1. Co-Au-Sn compound Co3AuSn2, (10-10) surface slab, ~11 Å thick, indexed on the ordered crystal's axes, outermost Sn replaced by Bi: vdW-DF-cx average DOS within approximately ±0.2 eV of the Fermi level 1.068 states/eV per atom, spin polarization near EF -38.36 %, highest spin magnetic moment among all atomic sites 1.264 μB
2. A15 V3Pt in Pm-3n, Sn substituting for Pt, 1 in 8: DFT-PBEsol average DOS within approximately ±0.4 eV of the Fermi level 1.157 states/eV per atom
3. Ti-W compound TiW8 in I4/mmm: PET-OMAD-S (machine-learned potential) atomic volume 15.7 Å³ per atom
4. PtTe in R-3m, Sn substituting for Pt, 7.14% Sn: r2SCAN+D3(BJ) average DOS within approximately ±0.4 eV of the Fermi level 0.443 states/eV per atom
5. In8P3As4Sb in R3m, neutral v_In defect (site 8 of 8), 48-atom simulation cell: HISS (remark: doubtful: the moment doesn't fit the electron count, so bands are partly filled on this k-mesh) calculated largest spacing between adjacent energy levels near the Fermi level 0.528 eV, calculated highest occupied to lowest unoccupied eigenvalue gap 0.000 eV, total spin magnetic moment of the cell 2 μB, highest spin magnetic moment among all atomic sites 0.576 μB
6. rhombohedral LaGaO3, vanadium replacing Ga, 1-in-8 replacement: r2SCAN+D3(BJ)-ATM (remark: doubtful: it includes the strain energy of another functional's geometry) substitutional energy -1.21 eV
7. Mo-Pt-Ni compound MoPtNi2 in I4/mmm, (100) surface plane, 9.3 Å thick: PET-OMat-S (machine-learned potential) surface energy 2.41 J/m²
8. zirconium gold carbide (Zr3AuC) in Cmcm, (110) surface plane, 12.9 Å thick: r2SCAN+SOC (remark: doubtful: it includes the strain energy of another functional's geometry) surface energy 2.08 J/m²
9. Mg-Al-Sn compound Mg4AlSn in P4/mmm, neutral v_Al defect, 24-atom simulation cell: optB88-vdW average DOS within approximately ±0.4 eV of the Fermi level 0.298 states/eV per atom
10. lead cadmium telluride (Pb4CdTe5), (100) surface slab, parent-cubic {322} orientation, thickness of about 8 Å, with replacement of the outermost tellurium by sulfur: WC electron affinity 4.07 eV
11. strontium magnesium germanide (SrMg4Ge3) in P4/mmm, neutral v_Mg defect, 32-atom simulation cell: r2SCAN+SOC average DOS within approximately ±0.4 eV of the Fermi level 0.201 states/eV per atom
12. calcium niobium oxide (CaNbO3) in Pnma, (100) surface plane, 5.6 Å thick: hybrid DFT (HSE06) calculated energy band gap 0.00 eV